DFT results

W2As3 (C2/m) was studied in r2SCAN meta-GGA, where its D(E) averaged from about 0.4 eV below to about 0.4 eV above E<sub>F</sub> equals 0.342 states/eV per atom.
Within HSE06 hybrid DFT, neutral interstitial hydrogen in GaZn<sub>3</sub>Au<sub>4</sub>Ba<sub>2</sub> (P-4m2) (30-atom cell) is found to have a D(E) averaged from about 0.4 eV below to about 0.4 eV above E<sub>F</sub> of 0.371 states/eV per atom.
Within N12, titanium on the zirconium site (next to 4 Hf, 4 Zn and 4 Zr) in Zn<sub>3</sub>Zr<sub>4</sub>Hf (P4/mmm) (1 in 16) is found to have a D(E) averaged from about 0.4 eV below to about 0.4 eV above E<sub>F</sub> of 0.853 states/eV per atom.
Within mTASK, a neutral vacant indium site in InSr<sub>2</sub> (I4/mmm) (27-atom cell) is found to have a D(E) averaged from about 0.4 eV below to about 0.4 eV above E<sub>F</sub> of 0.616 states/eV per atom.
Within DFT (PBEsol), gallium on the copper site (site 2 of 2) in famatinite-type Cu<sub>3</sub>SbSe<sub>4</sub> (1 in 12) is found to have a D(E) averaged from about 0.4 eV below to about 0.4 eV above E<sub>F</sub> of 0.393 states/eV per atom.
Within r2SCAN+D3(BJ), MAX-phase InZr<sub>2</sub>N is found to have a D(E) averaged from about 0.4 eV below to about 0.4 eV above E<sub>F</sub> of 0.385 states/eV per atom.
Within AM05, Ir substituting for Co in MgCoGe (P4/nmm) (1 in 8) is found to have a D(E) averaged from about 0.4 eV below to about 0.4 eV above E<sub>F</sub> of 0.589 states/eV per atom.
Within DFT (PBEsol), ScGe<sub>3</sub> (P6<sub>3</sub>/mmc) is found to have a D(E) averaged from about 0.4 eV below to about 0.4 eV above E<sub>F</sub> of 0.469 states/eV per atom.
ZnIr<sub>2</sub>Sc<sub>3</sub> (P4/mmm) was studied in vdW-DF2, where its D(E) averaged from about 0.4 eV below to about 0.4 eV above E<sub>F</sub> equals 0.527 states/eV per atom.
A neutral vacant nickel site (site 2 of 2) in Ni<sub>2</sub>Nb (P6<sub>3</sub>/mmc) (36-atom cell) was studied in HSE06 hybrid DFT, where its D(E) averaged from about 0.4 eV below to about 0.4 eV above E<sub>F</sub> equals 0.976 states/eV per atom.
Indium on the gold site in AuBaGe (P2<sub>1</sub>3) (1 in 8) was studied in r2SCAN meta-GGA, where its D(E) averaged from about 0.4 eV below to about 0.4 eV above E<sub>F</sub> equals 0.458 states/eV per atom.
A neutral vacant silicon site (next to 8 Mo and 2 P) in Mo<sub>10</sub>Si<sub>5</sub>P (C2) (32-atom cell) was studied in OFR2, where its D(E) averaged from about 0.4 eV below to about 0.4 eV above E<sub>F</sub> equals 0.685 states/eV per atom.
Within r2SCAN meta-GGA, Ti<sub>3</sub>Hf<sub>2</sub>CN<sub>4</sub> (I4mm) is found to have a D(E) averaged from about 0.4 eV below to about 0.4 eV above E<sub>F</sub> of 0.361 states/eV per atom.
A neutral gold antisite on the silver site (site 1 of 2) in Ag<sub>6</sub>AuPd (P-6m2) (24-atom cell) was studied in AM05, where its D(E) averaged from about 0.4 eV below to about 0.4 eV above E<sub>F</sub> equals 0.281 states/eV per atom.
GeSi<sub>11</sub>C<sub>2</sub> (R3m) was studied in r2SCAN+D3(BJ)-ATM, where its D(E) averaged from about 0.4 eV below to about 0.4 eV above E<sub>F</sub> equals 0.072 states/eV per atom.
Within r2SCAN+SOC, silver on the palladium site (site 1 of 2) in AuPd<sub>5</sub>Sr<sub>8</sub> (I-4) (20% Ag) is found to have a D(E) averaged from about 0.4 eV below to about 0.4 eV above E<sub>F</sub> of 0.482 states/eV per atom.
Within BEEF-vdW, a neutral nickel antisite on the germanium site in Sn<sub>2</sub>NiSrGe (I4mm) (25-atom cell) is found to have a D(E) averaged from about 0.4 eV below to about 0.4 eV above E<sub>F</sub> of 0.433 states/eV per atom.
Ruthenium on the chromium site in A15 IrCr<sub>3</sub> (1 in 24) was studied in r2SCAN meta-GGA, where its D(E) averaged from about 0.4 eV below to about 0.4 eV above E<sub>F</sub> equals 1.227 states/eV per atom.
Within BLYP, a neutral Co vacancy (10-fold site) in CaCo6Sb4 (P-6m2) (33-atom cell) is found to have a D(E) averaged from about 0.4 eV below to about 0.4 eV above E<sub>F</sub> of 0.942 states/eV per atom, a near-E<sub>F</sub> spin polarization of -15.85 %, a total magnetization of the cell of 6.097 Bohr magnetons and a max. atomic spin moment m<sub>s</sub> of 0.649 Bohr magnetons.
Within BEEF-vdW, a neutral vacant aluminum site (next to 2 Ag, 4 Al and 6 Ti) in Al<sub>4</sub>AgTi<sub>3</sub> (P2/m) (32-atom cell) is found to have a D(E) averaged from about 0.4 eV below to about 0.4 eV above E<sub>F</sub> of 0.795 states/eV per atom.
SnTa<sub>4</sub>C<sub>2</sub>As (P-6m2) was studied in DFT (PBEsol), where its D(E) averaged from about 0.4 eV below to about 0.4 eV above E<sub>F</sub> equals 0.393 states/eV per atom.
Germanium on the indium site (site 2 of 2) in In<sub>3</sub>La<sub>9</sub>O<sub>2</sub> (P-3m1) (1 in 6) was studied in HSE06 hybrid DFT, where its D(E) averaged from about 0.4 eV below to about 0.4 eV above E<sub>F</sub> equals 0.680 states/eV per atom.
Rh<sub>3</sub>ScSi<sub>7</sub> (R-3c) was studied in HSE06 hybrid DFT, where its D(E) averaged from about 0.4 eV below to about 0.4 eV above E<sub>F</sub> equals 0.134 states/eV per atom.
Within BEEF-vdW, niobium on the nickel site in L10 FeNi (1 in 16) is found to have a D(E) averaged from about 0.4 eV below to about 0.4 eV above E<sub>F</sub> of 0.823 states/eV per atom, a near-E<sub>F</sub> spin polarization of -47.09 % and a max. atomic spin moment m<sub>s</sub> of 2.633 Bohr magnetons.
Within DFT-LDA, neutral interstitial zirconium in CuZr<sub>2</sub>Hf (P4/mmm) (32-atom cell) is found to have a D(E) averaged from about 0.4 eV below to about 0.4 eV above E<sub>F</sub> of 1.009 states/eV per atom.
Cadmium on the magnesium site in Ga<sub>2</sub>Cu<sub>3</sub>Mg (P6<sub>3</sub>/mmc) (1 in 6) was studied in DFT (PBEsol), where its D(E) averaged from about 0.4 eV below to about 0.4 eV above E<sub>F</sub> equals 0.291 states/eV per atom.
Within optPBE-vdW, titanium on the manganese site (12-fold site) in Mn<sub>23</sub>C<sub>6</sub> (Fm-3m) (1 in 23) (remark: doubtful) is found to have a D(E) averaged from about 0.4 eV below to about 0.4 eV above E<sub>F</sub> of 1.165 states/eV per atom, a near-E<sub>F</sub> spin polarization of 9.18 %, a total magnetization of the cell of 13.12 Bohr magnetons and a max. atomic spin moment m<sub>s</sub> of 2.459 Bohr magnetons.
Within SOGGA11, antimony on the ruthenium site in CsCl-type RuV (1 in 16) is found to have a D(E) averaged from about 0.4 eV below to about 0.4 eV above E<sub>F</sub> of 1.420 states/eV per atom.
A neutral C interstitial in ZnAl (P4/nmm) (32-atom cell) was studied in WC (remark: doubtful), where its D(E) averaged from about 0.4 eV below to about 0.4 eV above E<sub>F</sub> equals 0.312 states/eV per atom.
Nb<sub>2</sub>TaSi<sub>4</sub>Ge<sub>2</sub> (P1) was studied in HSE06 hybrid DFT, where its D(E) averaged from about 0.4 eV below to about 0.4 eV above E<sub>F</sub> equals 0.254 states/eV per atom and its TaNb<sub>2</sub>Ge<sub>6</sub>–TaNb<sub>2</sub>Si<sub>6</sub> mixing energy (C222 endmembers as reference) equals 17.93 meV/atom.
Al<sub>2</sub>Ag<sub>3</sub>NiCu<sub>2</sub> (Pm) was studied in HSE06 hybrid DFT, where its D(E) averaged from about 0.4 eV below to about 0.4 eV above E<sub>F</sub> equals 0.274 states/eV per atom and its Cu<sub>3</sub>Ag<sub>3</sub>Al<sub>2</sub>–Ni<sub>3</sub>Ag<sub>3</sub>Al<sub>2</sub> mixing energy (Pmm2 endmembers as reference) equals -11.49 meV/atom.
Ti<sub>3</sub>Zr<sub>2</sub>O<sub>5</sub> (C2/m) was studied in DFT (PBEsol), where its D(E) averaged from about 0.4 eV below to about 0.4 eV above E<sub>F</sub> equals 0.435 states/eV per atom and its TiO–ZrO mixing energy (C2/m endmembers as reference) equals 58.54 meV/atom.